monoclinic zirconia, F–F complex (F_O–F_i), most stable configuration of each charge state / r2SCAN (remark: not checked against measurements) / relaxation volume at charge +1, Fermi level at the top of the valence band 3.7 Å³ / ΔV_rel (q = +1, EF = EC) 3.8 Å³
adsorbate-free Ir(111), reaction WF5* → WF4* + F* (further dissociation; following WF6 → WF5* + F*; the grafted W is bonded to three Ir of the surface), 1.02 nm² surface cell / transition-state theory on r2SCAN+rVV10 (remark: not checked against measurements) / decadic logarithm of the kinetic constant in 1/s from the starting configuration of the reaction path at 100 °C 9.1 / decadic logarithm of the kinetic constant in 1/s from the starting configuration of the reaction path at 200 °C 9.8 / decadic logarithm of the kinetic constant in 1/s from the starting configuration of the reaction path at 300 °C 10.3 / decadic logarithm of the kinetic constant in 1/s from the starting configuration of the reaction path at 400 °C 10.6
protolytic elimination of CH4 from SiCl(CH3)3 + HCl to form SiCl2(CH3)2 in the gas phase / PBE0-D3(BJ)//ωB97X-D3(BJ) (remark: the same calculation in ωB97M-V missed its lab check on activation energies) / activation enthalpy at 298 K relative to the separated reactants on the singlet surface 136.6 kJ mol⁻¹
single Pt adatom on the Co(0001) surface / r2SCAN+rVV10 (remark: this method missed its lab check on barriers) / activation energy for adatom hopping along the easiest direction 0.091 eV